First-principles data

MgAl2HfN4 (P2/m, monoclinic) by PET-OMAD-S (machine-learned potential) -> bulk elastic modulus 232 GPa
bismuth(III) selenide (Bi2Se3) (P21/m, monoclinic), biaxial ε∥ = -3%, (100) plane by r²SCANh+SOC -> calculated Eg 0.98 eV [experiment: unstrained Bi2Se3 (phase not stated): band gap 0.3 eV (direct)]